DFT results

Task: estimate the r²SCAN result for interstitial nitrogen in the asymmetric Σ75 52.2° grain boundary (3 -4 0)/(2 -11 10) of body-centred cubic molybdenum (ML-potential energy ranking 104 of 147 (1 = lowest energy), solute loading 0.67 atoms per nm²) (remark: not checked against measurements).
Answer: binding energy relative to the solute's most stable bulk Mo site, negative when bound -0.66 eV